DFT results

r2SCAN+rVV10 gives the (11-20) surface of Zr2NiAsP in P63/mmc (5.7 Å film) a workfunction of 4.17 eV.
MS0 predicts that Ca3Mg4La(110) surface in No. 123 (13.8 Å thick film) has a workfunction of 3.04 eV.
r2SCAN+rVV10 predicts that Si7C(100) surface in No. 121 (7.8 Å thick film) has a workfunction of 4.88 eV.
DFT-r2SCAN gives a (11-20)-oriented slab of CaPtAl2 (thickness: approx. 9 Å, indexing: ordered cell) a workfunction of 3.84 eV.
DFT-PBEsol gives the (001) surface of BaPdIn in C2/m (11.4 Å film) a workfunction of 2.28 eV.
DFT-r2SCAN gives a two-dimensional structure of AgBrCl a workfunction of 6.76 eV.
DFT-HSE06 gives the (11-20) surface of SrAl in R-3m (4.5 Å film) a workfunction of 2.85 eV.
vdW-DF-cx predicts that Pd3Ag(111) surface in No. 221 (6.8 Å thick film) has a workfunction of 5.19 eV.